Calculated properties

[a dielectric-dependent hybrid with spin–orbit coupling] β-Al0.25Ga1.75O3/β-Al1.25Ga0.75O3 on β-Al1.25Ga0.75O3(−201): electron barrier from the first layer into the second = 0.915 eV, calculated first layer's gap = 5.501 eV, calculated second layer's gap = 6.704 eV
[HSE06 with spin–orbit coupling] Al0.5Ga0.5Sb/In0.0625Ga0.9375Sb on InAs(001): electron barrier from the first layer into the second = -0.420 eV, hole barrier from the first layer into the second = -0.241 eV, calculated first layer's gap = 1.177 eV, calculated second layer's gap = 0.516 eV
[HSE06 with spin–orbit coupling] GaAs/Ge on Ge(110) (remark: this method failed a lab check: barrier for electrons): electron barrier from the first layer into the second = -0.008 eV; vs measured: the interface of GaAs with Ge: conduction band offset 0.15 eV (in size, p-Ge on N,P-GaAs, C-V intercept)
[a dielectric-dependent hybrid with spin–orbit coupling] AgSbO3/KNbO3 on SrTiO3(001) (remark: this method failed a lab check: barrier for electrons): electron barrier from the first layer into the second = 1.354 eV